First-principles data

compound, symmetry, case, theory, magnetic moment [Bohr magnetons per atom]
Ni2In-type MnFeGe, P63/mmc, +1% uniaxial strain along [1-100], DFT-PBEsol, 0.90